DFT results

[GGA-PBE] monoclinic Pb5S4Se in C2/m: energy of formation = -0.55 eV per atom